DFT results

amorphous-phase InGaZnO₄, O atom (bonded to 1 In, 1 Ga and 1 Zn; 1.66 Å from the defect) at interstitial H (charge -1; as a hydroxyl; nearest metals Zn at 2.3 Å, Ga at 2.5 Å, Zn at 2.8 Å, Ga at 2.9 Å and Ga at 3.2 Å) / r2SCAN (remark: not checked against measurements; a learned potential made the glass; it may ionize in a larger cell; metals trap two of the electrons, and in HSE06 such forms are almost never as stable as charge +1; includes a lasting rearrangement of the glass; without the cell's charged background, about 0.2 eV higher per unit of positive charge; with the core hole its sign may differ) / initial-state O 1s binding-energy shift (relative to its element's mean in the defect-free film): -0.22 eV / initial-state O 1s binding-energy shift (relative to the same atom without the defect): 0.07 eV